With r2SCAN+rVV10, we obtain for the reaction HCl(g) → HCl(surface, split or whole) on H-terminated Si(111) (one H per top Si atom) with 1.7 HCl per nm² adsorbed (lateral cell area of 1.15 nm²) (remark: this method missed its lab check on metals; a rebuilt layer, which a real surface needn't reach) an avg. reaction energy, zero to current coverage of -0.36 eV and a mean energy of reaction for raising the coverage from 0.9 per nm² to this value of -0.42 eV.